Simulation summary

Calculations on monoclinic AlEuP2Zn (P21/m, monoclinic) (+1.5% strain applied along the [010] axis) with DFT (PBE) yield a largest spin moment on one atom of 6.545 μB and a uniaxial stress, positive in tension of 1.142 GPa.
Calculations on CuCoPtNi (Pmmm) (+1.5% biaxial strain in the (100) plane) with DFT-LDA yield a longest distance from Ni to its first shell of neighbours of 2.586 Å and a strain normal to the (100) plane of -1.852 %.
Calculations on Sn3S4Se2 (C2/m) (C2/m order with 39% unlike pairs) with PBE+D3(BJ) yield a formation energy of -0.49 eV per atom.
Calculations on cubic GePb2 (Fm-3m, cubic) with DFT (PBE) yield a density of states within about 0.2 eV of the Fermi level of 0.290 states/eV per atom and a mean Fermi velocity of 7.421 10⁵ m/s.
Calculations on Nb3Ga (Pm-3m) with DFT (PBEsol) (remark: doubtful: the cell is unstable against strain in DFT) yield an elastic constant C11 of 122.4 GPa, an elastic constant C12 of 200.9 GPa and an elastic constant C44 of 74.80 GPa.
With PET-OMat-S (machine-learned potential), we obtain for orthorhombic GeNi3PdSi (Pmma, orthorhombic) (P = 3 GPa) a volume of 12.3 Å³ per atom.
Calculations on Ba2TiSnO6 (P4/mmm) with SevenNet-0 (machine-learned potential) yield a volume of 13.9 Å³ per atom.
With mBJ, we obtain for spinel cobalt(II,III) oxide (P = 1.5 GPa) a net magnetic moment of 1.11 μB per atom.
Calculations on rhombohedral F12Li2TiW (R-3m, rhombohedral) ((0001)-plane biaxial strain: +3%, cell clamped out of plane) with DFT-LDA yield a calculated band gap of 2.74 eV.
Calculations on tetragonal ordered Hf0.5Zr0.5GeS4 (P422, tetragonal) with PET-MAD-S 1.6 (machine-learned potential) (remark: without LO-TO splitting) yield a highest zone-center phonon frequency of 405 cm⁻¹.
With HSEsol, we obtain for trigonal ordered In0.5Al0.5YN2 (P3m1, trigonal) (P3m1-type order, 40% pairs of dissimilar atoms) a calculated band gap of 2.09 eV.
With PET-MAD-S 1.6 (machine-learned potential), we obtain for TiNbMoSi6 (P2) a formation energy of -0.49 eV per atom.
With PBE+U, we obtain for tetragonal Mn5Ni4O16Zn3 (P-4m2, tetragonal) a net magnetic moment of 0.89 μB per atom.
Calculations on NiTi2S2Se2 (Cm) with PET-OMat-S (machine-learned potential) yield a lowest optical phonon at the zone centre (negative if imaginary) of 103.0 cm⁻¹.
Calculations on monoclinic GaN4Sc2Y (C2/m, monoclinic) (-2.4% strain applied along the [001] axis) with DFT (PBEsol) yield an energy relative to the unstrained cell of 6.308 meV/atom and a uniaxial stress, positive in tension of -7.521 GPa.
With DFT (PBEsol), we obtain for tetragonal BaCa2OPb (P4/mmm, tetragonal) (biaxial ε∥ = +1%, (100) plane) a calculated band gap of 0.00 eV.
Calculations on orthorhombic Mo3SnTe8 (Pmm2, orthorhombic) (sheared by +4.5% between the [100] and [001] axes) with DFT-LDA yield a density of states within about 0.4 eV of the Fermi level of 0.384 states/eV per atom, an energy relative to the unstrained cell of 6.296 meV/atom and a shear stress of 1.748 GPa.
Calculations on FeZn13 (C2/m) (+1.5% shear strain between [100] and [010]) with PW91 yield a density of states within about 0.4 eV of the Fermi level of 0.292 states/eV per atom, an energy relative to the unstrained cell of 0.732 meV/atom and a shear stress of 1.180 GPa.
With DFT (PBEsol), we obtain for Pt4Mn3Al (Im-3m) (remark: not the ground state) a net magnetic moment of 1.62 μB per atom.
Calculations on a sheet of SnSSe with revPBE (remark: doubtful) yield an ionization potential of 5.98 eV.
With r2SCAN meta-GGA, we obtain for rhombohedral ordered Sn0.75Si0.25 (R3m, rhombohedral) (remark: doubtful) a density of states within about 0.2 eV of the Fermi level of 0.036 states/eV per atom.
With DFT-LDA, we obtain for hexagonal sodium bismuthide (P63/mmc, hexagonal) a volume of 28.9 Å³ per atom.
With DFT (PBEsol), we obtain for orthorhombic CsPbI3 (cesium lead iodide) (Amm2, orthorhombic) a calculated band gap of 1.33 eV.
With SCC-DFTB (tight binding), we obtain for Ag (Fm-3m) (+2% uniaxial strain along [001]) a density of states within about 0.2 eV of the Fermi level of 0.337 states/eV per atom, a mean Fermi velocity of 11.66 10⁵ m/s, an energy relative to the unstrained cell of 0.338 meV/atom and a uniaxial stress, positive in tension of 0.408 GPa.